Compound	Case	Method	Remark	Sb 5p weight in the hole orbital created by vertical ionization [%]	N 2p weight in the hole orbital created by vertical ionization [%]	H 1s weight in the hole orbital created by vertical ionization [%]	r<sub>rms</sub> (ionized orbital, vertical ionization) [Å]
gaseous Sb(NMe2)	name: (dimethylamido)antimony	ωB97M-V//ωB97X-D3(BJ)	a ground state's spin is unsure	62	30	6	2.0